Calculated properties

iron tantalum oxide FeTaO4 [P-421m, no. 113] by r2SCAN -> bulk modulus B0 220 GPa
In2SiTe(102) slab [I-42d, no. 122] by r2SCAN+rVV10 -> surface formation energy 0.7 J m⁻²
Ac-Al compound Ac2Al9 [Cmcm, no. 63] by r2SCAN -> majority-minus-minority spin polarisation of the current 0.00 %, lowest Drude plasma frequency in any crystal direction 2.24 eV, intraband plasma frequency maximised over crystal directions 4.71 eV, product of bulk resistivity and electron mean free path 20.7 10⁻¹⁶ Ω m², minimum ρλ over the transport axes 14.9 10⁻¹⁶ Ω m², resistivity × electron MFP, worst axis 48.9 10⁻¹⁶ Ω m²
calcium zinc germanide Ca7Zn4Ge6 [Cmmm, no. 65], (010) facet by r2SCAN -> surface formation energy 0.6 J m⁻²
TiTe2O6 [C2] by HSE06 -> E_f -1.6 eV atom⁻¹
Al3GeP2(101) slab [I-4m2, no. 119] by PBEsol (remark: perhaps lowered by a distortion) -> surface formation energy 0.8 J m⁻²
ordered KGa0.5Al0.5Se2 [I-42m, no. 121] by HSE06 -> net magnetization 0.0 Bohr magnetons per atom
Sr-Pd-Sn compound SrPd4Sn12 [Im-3, no. 204] by r2SCAN+rVV10 (remark: with most of the surface rearranged) -> crystal elongation from the Wulff construction 1, flatness of the Wulff polyhedron 1, weighted surface energy of the Wulff shape 0.90 J m⁻², energy of formation for a particle 5 nanometres in size -0.179 eV atom⁻¹, sphericity (Wulff construction) 0.98
Zr-W-Re compound Zr3WRe5 [R-3, no. 148], (11-20) facet by r2SCAN -> electron work function 3.9 eV
sodium scandium oxide NaSc3O5 [C2/m, no. 12], (100) facet by r2SCAN+rVV10 -> surface formation energy 0.9 J m⁻²
LiGaS2 [I-42d] by r2SCAN -> G-modulus 24 GPa, Young's modulus 62 GPa
Cd2Nb2O7 [Ima2] by r2SCAN -> net magnetization 0.0 Bohr magnetons per atom
potassium iron boride KFe4B4 [P42/n, no. 86] by r2SCAN -> density ρ 5.10 g cm⁻³, energy relative to competing phases 326 meV atom⁻¹, atomisation energy per atom 4.83 eV atom⁻¹, N(EF) 0.33 per eV per atom
potassium lanthanum oxide KLaO2 [R-3m, no. 166] by r2SCAN -> E_f -2.9 eV atom⁻¹
defect chalcopyrite In2CdTe4 [I-4, no. 82] by r2SCAN+rVV10 -> net magnetization 0.0 Bohr magnetons per atom
La4O4TeSe [P-3m1, no. 164] by r2SCAN -> bulk modulus B0 91 GPa
ScH2Cl [P-3m1, no. 164] by r2SCAN -> G-modulus 21 GPa, Young's modulus 51 GPa
Sr4PtO6 [R-3c], Ag on Sr's site by the study of a defect (r2SCAN, against HSE06's band edges) -> defect formation energy at mid-gap under the most favorable growth conditions -0.29 eV
TcTa7HfCu7N16(20-1) slab [C2/m, no. 12] by r2SCAN -> surface formation energy 1.1 J m⁻²
LaCo2Al2 [P4/nmm] by r2SCAN -> E_f -0.4 eV atom⁻¹
ordered Sr0.5Ca0.5O2H [P2/m, no. 10], start: r²SCAN by GW (G0W0 from r2SCAN) -> calculated energy band gap 6.1 eV
γ-Nb4N3 [I4/mmm], (100) surface by r2SCAN -> energy of fluorine adsorption with the regularized-restored SCAN (r²SCAN) functional -1.76 eV
hafnium titanium nitride HfTi2N3 [C2/m, no. 12] by r2SCAN -> energy of hydrogen adsorption with the regularized-restored SCAN (r²SCAN) functional -0.43 eV
ZrSF2 [Pmma, no. 51] by r2SCAN -> density ρ 3.82 g cm⁻³, energy relative to competing phases 64 meV atom⁻¹, atomisation energy per atom 5.74 eV atom⁻¹